Calculated properties

Ba2ZnWO6 (Fm-3m) was studied in strained cells' levels (r2SCAN, without spin-orbit coupling), where its electron deformation potential equals 0.7 eV. Within r²SCAN, terbium lead nitride (Tb2PbN) (P6_3/mmc) is found to have a lowest principal value of ρe-ph at 300 K from the r2SCAN functional of 19.31 micro-ohm cm. Within r²SCAN, Ni3Sn intermetallic (Pmmn) is found to have a density ρ of 9.76 g/cm³, a formation energy with respect to competing phases of 14 meV/atom, a cohesive energy Ec of 4.43 eV per atom and a total density of states (TDOS) at EF of 0.57 per eV per atom. The (11-23) surface plane of palmierite-type strontium orthovanadate was studied in r²SCAN, where its surface energy per unit area equals 0.8 J m-2. The (10-11) surface plane of chromium monoarsenide (CrAs) (P6_3/mmc) was studied in r²SCAN, where its electron work function equals 4.3 eV. Ga3AsTe2Se (Cm) was studied in HSE06, where its calculated minimum direct band gap equals 1.29 eV. calcium bismuth telluride (Ca3Bi2Te6) (R-3m) was studied in r2SCANh, where its clamped-ion dielectric permittivity ε(∞) equals 9.81, its min. optical phonon freq. (Γ point) equals 19 1/cm and its maximum zone-center phonon frequency with LO-TO splitting equals 228 1/cm. The (101) surface plane of Y2Si3O3N4 melilite was studied in r²SCAN, where its IP equals 4.7 eV. Ti3Ni4Zn intermetallic (R-3m) was studied in r²SCAN, where its formation energy from the elements equals -0.4 eV per atom. magnesium manganese orthosilicate (MgMnSiO4) (Imma) was studied in r²SCAN, where its magnetic moment per atom equals 0.0 μ_B/atom. Within r²SCAN, the (20-1) surface plane of titanium copper silicide (Ti2CuSi2) (C2/m) is found to have an electron work function of 4.5 eV. ordered AlAs0.5P0.5 (R3m) was studied in perturbation theory (r2SCAN), where its ion-clamped dielectric constant passed to AMSET equals 7.8. Within r²SCAN, Sc4Mg3Co intermetallic (P4/mmm) is found to have a formation energy from the elements of -0.1 eV per atom. NdBrF2 (P2_1/m) was studied in HSE06 (remark: 4f levels left out), where its calculated minimum direct band gap equals 5.64 eV. Within r2SCAN+rVV10, the (101) surface of BaS3 (P-421m) is found to have an IP of 4.6 eV. Within isotropic Eliashberg theory in r2SCAN, SrPd (Cmcm) is found to have a r2SCAN superconducting transition temperature from isotropic Eliashberg theory including any spin-orbit correction of 0.0 K. BiSe2 (C2/m) was studied in r2SCAN+D4, where its κL along a at 300 K (BTE, r2SCAN) equals 1.12 W/mK, its b-axis lattice thermal conductivity at 300 K from the Boltzmann transport equation with r2SCAN equals 2.06 W/mK, its κL along c at 300 K (r2SCAN-BTE) equals 0.78 W/mK, its Γ_4ph/Γ_total of heat-carrying phonons at 300 K (r2SCAN, BTE) equals 11.5 %, its Λ50 at 300 K (phonon BTE, r2SCAN) equals 16.2 nm and its direction-averaged phonon thermal conductivity of the isotopically pure crystal at 300 K from the Boltzmann transport equation with r2SCAN equals 1.23 W/mK. BeGeP2 (I-42d) was studied in r2SCANh, where its calculated VBM–CBM gap equals 1.6 eV. Within HSEsol, lanthanum titanium oxide (La4Ti3O12) (R-3) is found to have a formation energy from the elements of -3.6 eV per atom. Within r2SCAN+rVV10, the (111) surface plane of Cu2CdSiTe2Se2 (Fmm2) is found to have a surface energy per unit area of 0.5 J m-2. Ag2SiS3 (Cc) was studied in r2SCAN+rVV10, where its maximum acousto-optic figure of merit M2 for longitudinal waves equals 89.85 10⁻¹⁵ s³/kg, its maximum Brillouin figure of merit n⁷p²/(ρv) equals 1509.1 10⁻⁹ m² s/kg, its pressure coefficient of the mean refractive index equals 33.19 10⁻³ per GPa and its highest photoelastic stress coefficient equals 25 per TPa. When Na2SO3 (P-3) is measured, the density is 2.633 g/cm³ (given as specific gravity). disodium sulfite (Na2SO3) (P-3) was studied in HSE06, where its calculated minimum direct band gap equals 6.72 eV, its density ρ equals 2.62 g/cm³ and its formation energy with respect to competing phases equals 81 meV/atom. Within Boltzmann equation in r2SCAN, with Te's mass set to 32, Cu2SiTe3 (Cc) (temperature: 300, mass of: Te, mass: 32.0) is found to have a relative weight of four-phonon processes in the scattering of heat-conducting phonons at 300 K after changing the mass of one atomic species (r2SCAN Boltzmann transport) of 11.2 %, a mean free path Λ50 at which the normalized cumulative κ_lat reaches 0.5 (r²SCAN BTE, one element's mass modified, T = 300 K) of 234.5 nm, an a-axis lattice thermal conductivity κ_lat at 300 K with mass substitution on one element (r2SCAN, phonon BTE) of 6.54 W/mK, a κL along b at 300 K (r2SCAN, phonon BTE, modified mass for one element) of 6.17 W/mK and a κL along c at 300 K (r2SCAN BTE, mass of one atomic species changed) of 6.54 W/mK. Ta5Mo4Fe (P4/mmm) was studied in r²SCAN, where its principal plasma energy ratio ħω_p,mid/ħω_p,max equals 1, its flat-surface solar absorptance equals 35 %, its daylight transmittance at a film thickness of 10 nm equals 23 %, its plasmonic quality factor −ε1/ε2 at 633 nm equals 0.09, its R at 633 nm equals 55 % and its absolute reflectance anisotropy between polarizations at 633 nm equals 1 points.